1. Gd2Pd4Si3Ge (Amm2): GGA-PBEsol density of states within about 0.4 eV of the Fermi level 0.605 states/eV per atom, spin polarisation near the Fermi level -17.87 %, shear modulus (Hill average) 53.68 GPa, Young's modulus (Hill average) 142.3 GPa, highest zone-centre vibration of the computed cell 418.0 cm⁻¹, largest spin moment on one atom 7.003 μB